Calculations on the (11-20) surface plane of rhombohedral BaSr2Mg2In2 (R-3m, #166) (t_film = 13.0 Å) with r2SCAN+SOC yield an electronic DOS in a window of about ±0.2 eV centered on the Fermi energy of 0.695 states/eV per atom. Calculations on orthorhombic Ta4ReMo2Ir (Pmmm, #47) with r2SCAN meta-GGA (remark: doubtful: the cell and its end members may not have kept one structure) yield an enthalpy of mixing ΔH_mix from the Pmmm end members Ta4Mo3Ir and Ta4Re3Ir of -41.59 meV atom⁻¹. With optPBE-vdW, we obtain for the (001) surface plane of orthorhombic UTcC2 (Pnma, #62) (t_film = 16.4 Å) an electronic DOS in a window of about ±0.2 eV centered on the Fermi energy of 1.446 states/eV per atom. Calculations on rhombohedral Mn3PtS8 (R-3m, #166) with HISS yield a theoretical E_gap of 0.35 eV.